First-principles data

* PdSi2 (I4/mcm, tetragonal): HSE06 energy of formation -0.1 eV/atom